Task: estimate the HSE06 ΔSCF on r²SCAN geometries result for an O atom (neighbours Ga at 1.82 Å (which has 4 O), Ga at 1.84 Å (4 O), Zn at 2.05 Å (6 O); 2.88 Å from the defect) at an O vacancy (charge 0; the missing O was bonded to 2 Ga and 1 Zn; nearest metals Ga at 1.1 Å, Zn at 2.1 Å, Ga at 2.8 Å, Ga at 3.0 Å and Ga at 3.2 Å) in amorphous InGaZnO₄ (remark: not checked against measurements; a learned potential made the glass).
Answer: O 1s binding energy relative to the average for oxygen in the defect-free film 0.12 eV

Q: What does HSE06 ΔSCF on r²SCAN geometries give for an O interstitial neighboring Hf replacing Si (Oᵢ–Hf_Si) in low quartz (SiO₂) (charge 0, atom: O with 1 O at 1.54 Å, 1 Hf at 2.05 Å and 1 Si at 2.08 Å, part of the defect) (remark: such values missed their lab check)?
A: The O 1s XPS chemical shift relative to the defect-free host is 0.88 eV.

Task: estimate the HSE06 ΔSCF on r²SCAN geometries result for an O atom (neighbours Ga at 1.84 Å (which has 4 O), Zn at 2.09 Å (4 O), In at 2.23 Å (6 O), In at 2.30 Å (6 O)) in In-Ga-Zn oxide (amorphous, 2:1:2 metal atomic ratio) (sample 4, generated by quenching, no defect introduced) (remark: not checked against measurements; a learned potential made the glass).
Answer: O 1s binding energy relative to the average for oxygen in the defect-free film 0.11 eV

Task: estimate the PBEsol ΔSCF on HSE06 geometries result for an O atom (bonded to 1 C at 1.47 Å and 1 Si at 1.64 Å with an angle of 115°; bonded to the added C; 0.8 Å into the amorphous SiO2 from the interface at the Si face (0001) of 4H-SiC) at interstitial C (charge 0; 1.0 Å into the amorphous SiO2 from the interface at the Si face (0001) of 4H-SiC) in a stack of SiO₂ on the (0001) and (000-1) surfaces of 4H-SiC (remark: atoms' shifts narrowly missed their lab check; one small model of the interface; a bond of the stack has broken).
Answer: O 1s CLS vs. the same atom with the defect absent -0.33 eV, O 1s chemical shift due to initial-state effects, relative to the same atom in the defect-free system 0.01 eV and O 1s chemical shift due to final-state effects, relative to the same atom in the defect-free system -0.34 eV

Q: What does r²SCAN ΔSCF on r²SCAN+rVV10 geometries give for an O atom (in C5H7O2; bonded to C, and to Hf of the surface; accepting an H bond from O; one of 2 alike) of reacted acetylacetone (enol) (split into C5H7O2 (on Hf) and H (on O)) on hydroxylated monoclinic HfO₂(-111) surface (2.3 terminal OH/nm², 2.3 bridging OH/nm²) (adsorbate coverage of 0.76 per nm²) (remark: not checked against measurements; other products may be lower)?
A: The O 1s XPS chemical shift from O bound to C in gas-phase acetylacetone (Hacac) is -0.46 eV, the initial-state part of the O 1s shift (relative to O bonded to C in gaseous Hacac) is 0.83 eV and the final-state (screening) part of the O 1s shift (relative to O bonded to C in gaseous Hacac) is -1.29 eV.